First-principles data

the gas-phase ligand exchange GaH(C2H5)2 + BH3 → GaH2(C2H5) + BH2CH2CH3 was studied in ωB97X-D3(BJ), where its d(Ga–H) of the new bond in the first product equals 1.57 angstrom, its Mayer bond order of the new Ga-H bond in the first product equals 0.95, its Hirshfeld charge of Ga in the first product equals 0.42 e, its length of the newly formed B–C bond in the second product equals 1.56 angstrom, its B-C Mayer BO (bond formed, product 2) equals 1.10 and its Hirshfeld charge of the boron atom in the second product equals 0.17 e.